Be2SiGeAs4 [I-4] by DFT-PBE -> volume 19.8 Å³/atom